rev-vdW-DF2 predicts that NbMoTe4 [#38] (uniaxial [100] strain of -1.6%) has a mean density of states in a window of roughly ±0.2 eV centred on EF of 0.661 states/eV per atom, an E(ε) − E(0) of 2.390 meV per atom and an applied uniaxial stress (σ > 0 for tension) of -1.736 GPa.
r²SCAN predicts that KV2Br6 [#162] (ferromagnetic (11-20) sheets with alternating magnetization) has a maximum atom-resolved spin moment of 2.305 μB and an energy difference E − EFM (reference initialized as FM) of -2.27 meV per V atom.
MACE-MPA-0 (machine-learned potential) gives LuZr8 [#191] a cell volume per atom of 23.6 Å³/atom.
r²SCAN predicts that Li4OBr2 [#139] (remark: doubtful) has an orientationally averaged effective hole mass (harmonic average) of 2.477 m0.